Calculated properties

formula, symmetry, measured, theory, shear modulus [GPa], Young's modulus [GPa]
Ag2CsGaRb2S3Se, P21/c, -, r²SCAN+rVV10, 6, 16
NaTaS2, P63/mmc, -, r2SCAN, 58, 143
titanium(III) oxide, Immm, "Ti2O3 (α-Al2O3 type, R-3c): shear modulus = 94.51 GPa (296 K, Hill average of single-crystal constants, ultrasonic pulse)", r²SCAN+U, 81, 213
HgCdAs2P2, C2, -, r²SCAN+rVV10, 22, 57
Al2ReSi, P42/mnm, -, r2SCAN, 80, 202
A15 Mo3Ge, Pm-3n, -, r2SCAN, 127, 327
AlGd2O7Sb, Imma, -, r2SCAN, 107, 271
F3PbTl, Pnma, -, r²SCAN+rVV10, 11, 30
Ag4Al2MnNiO8, P2/m, -, r²SCAN+U, 52, 142
H4Rh3Ru3, R-3m, -, r2SCAN, 102, 270
Hg2Zn, I4/mmm, -, r2SCAN, 9.5, 26.7
KGa(PO4)F, Pna21, -, r2SCAN, 52, 130
AsGaMgS, R3m, -, r2SCAN, 31, 80
CdGe3Te4, R3m, -, r2SCAN, 19, 47
As2MgP2, P41212, -, r²SCAN+rVV10, 37, 92
Mg3ScSi4, Pmm2, -, r2SCAN, 40, 102
Be2Ge3O8, Pmn21, -, r2SCAN, 148, 367
Nb3Sb2Te5, I-43m, -, r²SCAN+rVV10, 73, 176
Cu3O6Ti2, C2/m, -, r²SCAN+U, 36, 92
Sr2LaO3, I4/mmm, -, r²SCAN+rVV10, 62, 158
CaCl6Cs2Ge, Fm-3m, -, r²SCAN+rVV10, 17, 43
Cu2O9Re3, P6/mmm, -, r2SCAN, 61, 164
Se4Ti3, P63/m, -, PBEsol, 48, 116
AsO6PbSi, P312, -, r²SCAN+rVV10, 84, 216